| crystal | space group | system | method | partial charge on lithium from Bader analysis [e] | Li site moment, m(Li) [μB] | relaxation volume ΔV<sub>rel</sub> [Å³] | minimum Li-Ni distance [Å] | minimum Li-Si distance [Å] |
|---|---|---|---|---|---|---|---|---|
| Ni<sub>3</sub>Si | Pm-3m | Li in an interstitial position | r2SCAN meta-GGA | 0.77 | 0 | 13.8 | 1.88 | 2.15 |